According to PET-OMat-S (machine-learned potential), Ti2InC (P63/mmc) (+2.4% biaxial strain in the (10-10) plane) has a V/N of 15.8 Å³ per atom. At the HSE level, tetragonal ordered Mg0.25Cd0.75S (I-42m, #121) shows a V/N of 24.7 Å³ per atom. At the r²SCAN level, LiLuTe2 (R-3m) shows a V/N of 27.9 Å³ per atom. According to r²SCAN+rVV10, monoclinic ordered Hf0.5Zr0.5S2 (P2/m, #10) (under uniaxial strain of -3% in the [010] direction) has a V/N of 22.4 Å³ per atom.